DFT results

With rev-vdW-DF2, we obtain for Cl elimination from adsorbed cyclo[CH(SiCl3)CHCHCHCH] to adsorbed cyclo[CH(SiCl2)CHCHCHCH] plus adsorbed Cl on the Si-terminated Mo5Si3(110) surface a d(Si–Cl) at the transition state for the bond being cleaved of 2.41 Å, a magnitude of the imaginary vibrational wavenumber at the saddle point, slab kept rigid of 92 cm-1, a q_ads(TS), net Bader charge of -1.38 e and a change in forward activation energy on including zero-point energy of -0.05 eV.
With rev-vdW-DF2, we obtain for the reaction Si2Cl6* → SiCl2SiCl3* + Cl* on Si-terminated CoSi2(111) precovered with 0.7 iPr-dad per nm² (1.49 nm² cell, iPr-dad: 1,4-diisopropyl-1,4-diazabutadiene) a d(Si–Cl) at the transition state for the bond being cleaved of 2.16 Å, a magnitude of the imaginary vibrational wavenumber at the saddle point, slab kept rigid of 88 cm-1, a q_ads(TS), net Bader charge of -0.45 e and a change in forward activation energy on including zero-point energy of -0.02 eV.
With rev-vdW-DF2, we obtain for the reaction SiHCl3* → SiHCl2* + Cl* on Ni/Si-terminated NiSi(111) precovered with 6.9 Cl per nm² (1.16 nm² cell) (remark: the layer rearranges into a higher form than its reference, and a lower one may exist) a d(Si–Cl) at the transition state for the bond being cleaved of 2.48 Å, a magnitude of the imaginary vibrational wavenumber at the saddle point, slab kept rigid of 111 cm-1, a q_ads(TS), net Bader charge of -0.39 e and a change in forward activation energy on including zero-point energy of -0.02 eV.
Calculations on Cl elimination from adsorbed SiHCl3 to adsorbed SiHCl2 on Si-terminated IrSi(011) (lattice axes b < a < c) carrying 5.1 F/nm² (simulation cell of 1.57 nm² in the surface plane) with rev-vdW-DF2 (remark: the saddle has no imaginary mode on a rigid slab; the saddle is mainly another motion than the bond's breaking) yield a d(Si–Cl) at the transition state for the bond being cleaved of 2.22 Å, a q_ads(TS), net Bader charge of 0.00 e and a change in forward activation energy on including zero-point energy of 0.01 eV.
With rev-vdW-DF2, we obtain for the reaction SiH2Cl2* → SiH2Cl* + Cl* on Si-terminated PtSi(011) (axes b < a < c) precovered with 4.4 PF3 per nm² (simulation cell of 1.58 nm² in the surface plane) (remark: the layer has a lower arrangement that the search missed; the surface itself rearranges; the layer rearranges into a higher form than its reference, and a lower one may exist; the search may have missed a lower arrangement of the layer) a d(Si–Cl) at the transition state for the bond being cleaved of 2.34 Å, a magnitude of the imaginary vibrational wavenumber at the saddle point, slab kept rigid of 118 cm-1, a q_ads(TS), net Bader charge of -0.17 e and a change in forward activation energy on including zero-point energy of -0.02 eV.